Simulation summary

Formula, Space group, System, Method, Remark, Work function [eV]
(11-20)-oriented Mo4W3Nb2 surface, No. 164, 4.5 Å slab, r2SCAN meta-GGA, -, 4.39
(10-10)-oriented Al6ZrSc2 surface, No. 191, 19.9 Å slab, SG4, -, 4.26
InZnY2, -, "film, in (110) orientation,, thickness ~10 Å, Sn replacing the outermost In atoms", DFT-LDA, -, 3.24
(11-20)-oriented PtCaAs surface, No. 187, 4.2 Å slab, MVS, -, 4.06
(11-20)-oriented Ga2Gd surface, No. 191, 8.4 Å slab, HSE06 hybrid DFT, -, 4.30
(11-20)-oriented NbTiHfN3 surface, No. 156, 7.7 Å slab, HSE06 hybrid DFT, -, 3.05
MgTiCuIn, -, "(110) film, about 11 Å thick, with Sn for the outermost In", HSEsol, doubtful, 4.03
(001)-oriented AlAu2 surface, No. 141, 5.7 Å slab, v2-sregTM, -, 4.84
AlCuCa, -, "film, in (100) orientation,, around 14 Å in thickness, indices relative to the ordered structure's axes, outermost Cu exchanged for Ag", DFT (PBEsol), -, 3.96
SrRh2As2, I4/mmm, "(100) surface, 4.0 Å film", DFT-LDA, -, 4.69
PtTaS2Se2, -, "Cl_Se (next to 2 Pt and 1 Ta) in a sheet, x_Cl = 12.5%", DFT-LDA, doubtful, 5.21
(110)-oriented CuRuMo2 surface, No. 99, 9.0 Å slab, r2SCAN meta-GGA, -, 4.81
Ni2Fe, -, "film, in (001) orientation,, thickness ~9 Å, Pt replacing the outermost Fe atoms", r2SCAN meta-GGA, -, 5.07
(101)-oriented Al3Rh2Ir surface, No. 123, 11.3 Å slab, HSE06 hybrid DFT, -, 3.89
(10-10)-oriented Cu4Sc3Si2 surface, No. 189, 21.9 Å slab, WC, -, 3.12
Nb2Se3, -, "Ta substituting for Nb (site 1 of 2) in a sheet, 1 in 14", HSE06 hybrid DFT, "doubtful: the cells may differ in a second way, such as a distortion that only some of them made, so their differences needn't come from the stated change", 5.20